Calculated properties

* CaGa3Zn, (100)-oriented film, ca. 8 Å thick: HSE06 hybrid DFT calculated electronic band gap 0.00 eV
* ordered Cd0.8Zn0.2Se0.2Te0.8 (#119), (100) facet, slab thickness = 6.7 Å: DFT (PBEsol) surface formation energy 0.31 J/m^2
* Au4Mg3Y2 (#164), (10-10) facet, slab thickness = 12.3 Å: HSE06 hybrid DFT (remark: doubtful: the cell's symmetry or starting geometry may have kept it from a lower structure) workfunction 3.24 eV
* HfMg2O6Sn (#146): HSE06 hybrid DFT calculated max. energy gap near EF 5.745 eV, calculated energy separation between the highest filled and lowest empty states 5.745 eV
* Zr3Te2 (I4/mmm), I substituting for Te, 1 in 10: r2SCAN meta-GGA (remark: doubtful: it includes the strain energy of another functional's geometry) ΔE_sub 0.54 eV
* Mn4MoV5 (#123): PET-OMat-S (machine-learned potential) (remark: without LO-TO splitting) highest Γ-point phonon frequency 361 cm⁻¹
* CrPt6Y (#123), neutral Pt monovacancy (next to 4 Cr and 8 Pt), periodic cell with 32 atoms: PBEsol+DMFT highest long-lived on-site d-electron moment in the paramagnetic (PM) phase 3.801 Bohr magnetons, maximum instantaneous local moment of a d shell 3.987 Bohr magnetons
* Ag2S3Sb (#44): PET-MAD-S 1.6 (machine-learned potential) B0 44 GPa
* AgBiSn2 (#63), (001) facet, slab thickness = 8.5 Å: DFT (PBEsol) DOS within ~0.2 eV of EF 0.556 states/eV per atom
* Al4CuRu3 (#123), neutral Ru monovacancy (site 3 of 3), 32-atom simulation cell, with respect to the elemental phases: r2SCAN meta-GGA energy of formation 1.47 eV
* Br6Hg3Se2Zr (#14), (001) facet, slab thickness = 20.3 Å: DFT (PBEsol) calculated direct gap Eg,dir 1.330 eV
* Al2Ga2Mn3, (100)-oriented film, ≈8-Å-thick layer with the outermost Al substituted by Tl, indices in the ordered crystal's lattice basis: HISS magnetic moment 1.54 μB per atom
* Al2CuRu2 (#83): DFT (PBEsol) calculated electronic band gap 0.00 eV
* Ba2NiO4 (#139), neutral Ni monovacancy, periodic cell with 35 atoms: PBEsol+DMFT highest long-lived on-site d-electron moment in the paramagnetic (PM) phase 0.009 Bohr magnetons, maximum instantaneous local moment of a d shell 1.173 Bohr magnetons
* Au2BaSn (#194): r2SCAN meta-GGA DOS within ~0.4 eV of EF 0.445 states/eV per atom
* La2ZnN2 (I4/mmm), C substituting for N, 1 in 10: DFT-LDA (remark: doubtful: it includes the strain energy of another functional's geometry) ΔE_sub 3.24 eV
* CoGa6La (#123), substitutional In on the Ga site (next to 2 Co and 3 Ga), 1 in every 24 substituted: r2SCAN meta-GGA DOS within ~0.4 eV of EF 0.395 states/eV per atom
* Ba2Sc2O5 (Pbam), Pb substituting for Ba, 1 in 8: DFT (PBEsol) ΔE_sub 3.84 eV
* In2AlSb3 (Pmmn), (010) surface, 11.7 Å film: r2SCAN meta-GGA (remark: doubtful: it includes the strain energy of another functional's geometry) surface formation energy 0.38 J/m^2
* AgAu2Pd3Sn6 (#12), (100) facet, slab thickness = 6.6 Å: HISS DOS within ~0.2 eV of EF 0.325 states/eV per atom
* CaGe2Zn3 (#12): r2SCAN+rVV10 DOS within ~0.4 eV of EF 0.204 states/eV per atom
* AsRhS (#29), (010) facet, slab thickness = 11.5 Å: DFT (PBEsol) conduction band minimum below the vacuum level 4.68 eV
* Sr2PtNiO6 (R-3), (11-20) surface, 11.1 Å film: r2SCAN meta-GGA conduction band minimum below the vacuum level 5.53 eV
* AsBiCa2 (#123), substitutional Sn on the Bi site, 1 in every 8 substituted: OFR2 DOS within ~0.4 eV of EF 0.401 states/eV per atom